{"compound": "K2NiF4-type Rb2MgF4", "space_group": "#139", "method": "DFT (r2SCAN)", "mean electron mass [electron masses]": 0.52}
{"compound": "La4CuNiO8", "space_group": "C2/m", "method": "r2SCAN+U", "energy of formation [eV per atom]": -2.98}
{"compound": "Ca3NiP4", "space_group": "#71", "method": "DFT (r2SCAN)", "mean Bader charge (Ca) [e]": 1.42, "mean Bader charge (Ni) [e]": 0.06, "mean Bader charge (P) [e]": -1.08}
{"compound": "Zr5Pb3P", "space_group": "#193", "method": "DFT (r2SCAN)", "states at the Fermi level [per eV per atom]": 0.48}
{"compound": "Cu2MgS2", "space_group": "P-3m1", "method": "DFT (r2SCAN)", "shear modulus [GPa]": 41.0, "Young's modulus [GPa]": 107, "Poisson ratio": 0.30, "density [g/cm³]": 4.63, "hydrostatic bulk modulus [GPa]": 90.8, "universal anisotropy index": 0.16}
{"compound": "MnTiSe3", "space_group": "#11", "method": "r2SCAN+rVV10", "volume [Å³ per atom]": 21.8}
{"compound": "FeRuIr", "space_group": "#44", "method": "DFT (r2SCAN)", "net moment [μB per atom]": 0.00}
{"compound": "CaNi2O4", "space_group": "#15", "method": "r2SCAN+U", "net moment [μB per atom]": 0.00}
{"compound": "MgAu3", "space_group": "P63/mmc", "method": "DFT (r2SCAN)", "mean Bader charge (Mg) [e]": 1.66, "mean Bader charge (Au) [e]": -0.55}
{"compound": "MnFe7", "space_group": "#139", "method": "DFT (r2SCAN)", "field gradient Vzz (Mn) [×10²¹ V/m²]": -0.47, "field gradient's asymmetry (Mn)": 0.00, "quadrupole coupling size (Mn) [MHz]": 3.75, "highest NQR line (Mn) [MHz]": 1.13}
{"compound": "CsPbFe2Br8", "space_group": "#8", "method": "hybrid DFT (HSE06)", "calculated least direct gap [eV]": 1.90, "calculated band gap with spin-orbit coupling [eV]": 1.88}
{"compound": "MgPtAu2", "space_group": "#119", "method": "DFT (r2SCAN)", "bulk modulus [GPa]": 152}